DFT (r2SCAN) run on ZrTaNb₄N₆ in C2/m, ε_biax = -1% in the (100) plane finished: lattice constant a = 16.44 Å, lattice constant b = 3.100 Å, lattice constant c = 5.381 Å, density = 9.264 g/cm³, mean distance to the nearest neighbour = 2.190 Å, shortest distance from Zr to its first shell of neighbours = 2.168 Å
DFT (PBEsol) run on Mo2Re2ZnAl in Cm, +2.4% biaxial strain in the (100) plane finished: lattice constant a = 9.266 Å, lattice constant b = 3.200 Å, lattice constant c = 6.425 Å, density = 12.21 g/cm³, mean distance to the nearest neighbour = 2.646 Å, shortest distance from Zn to its first shell of neighbours = 2.703 Å
DFT (PBE) run on Pb₄SSeTe₂ in P2/m finished: lattice constant a = 7.761 Å, lattice constant b = 4.481 Å, lattice constant c = 7.766 Å, density = 7.791 g/cm³, mean distance to the nearest neighbour = 3.115 Å, β of the conventional cell = 109.5 °
DFT (PBE) run on tantala in Cmmm, under uniaxial strain of -1.6% in the [001] direction finished: lattice constant a = 3.879 Å, lattice constant b = 13.15 Å, lattice constant c = 3.829 Å, density = 7.513 g/cm³, mean distance to the nearest neighbour = 1.941 Å, shortest distance from O to its first shell of neighbours = 1.915 Å; vs observed: unstrained Ta2O5 (rhombic): density = 8.2 g/cm³
DFT (PBE) run on WVO4 in Cmmm, +1% uniaxial strain along [010] finished: lattice constant a = 6.646 Å, lattice constant b = 6.921 Å, lattice constant c = 2.852 Å, density = 7.564 g/cm³, mean distance to the nearest neighbour = 1.974 Å, shortest distance from O to its first shell of neighbours = 1.942 Å
PBE+U run on SrMnZnF₆ in P-31c finished: lattice constant a = 5.519 Å, lattice constant c = 10.49 Å
DFT (r2SCAN) run on SiGe₇ in Cm, P = 2 GPa finished: lattice constant a = 14.70 Å, lattice constant b = 3.938 Å, lattice constant c = 6.820 Å, density = 5.096 g/cm³, mean distance to the nearest neighbour = 2.407 Å, shortest distance from Ge to its first shell of neighbours = 2.387 Å
DFT (PBE) run on Ho3Co3As5 in C2/m finished: lattice constant a = 18.63 Å, lattice constant b = 5.633 Å, lattice constant c = 8.783 Å, β of the conventional cell = 117.9 °
DFT (PBEsol) run on InAlAs2 in P3m1, +2.4% uniaxial strain along [0001] finished: lattice constant a = 4.128 Å, lattice constant c = 27.99 Å, density = 4.691 g/cm³, mean distance to the nearest neighbour = 2.530 Å, shortest distance from Al to its first shell of neighbours = 2.489 Å, longest distance from Al to its first shell of neighbours = 2.517 Å
DFT (PBE) run on TaNbP₂ in Imm2 finished: lattice constant a = 3.338 Å, lattice constant b = 3.342 Å, lattice constant c = 34.27 Å, density = 8.750 g/cm³, mean distance to the nearest neighbour = 2.537 Å, shortest distance from Ta to its first shell of neighbours = 2.534 Å
DFT (PBEsol) run on Li₂BiNbO₆ in R3, ε_biax = -1.5% in the (0001) plane finished: lattice constant a = 5.143 Å, lattice constant c = 14.15 Å, density = 6.328 g/cm³, mean distance to the nearest neighbour = 1.953 Å, shortest distance from Nb to its first shell of neighbours = 1.923 Å, longest distance from Nb to its first shell of neighbours = 2.042 Å
PBE+D3(BJ) run on Al₂NP in P3m1 finished: lattice constant a = 3.291 Å, lattice constant c = 11.50 Å, density = 3.048 g/cm³, mean distance to the nearest neighbour = 2.106 Å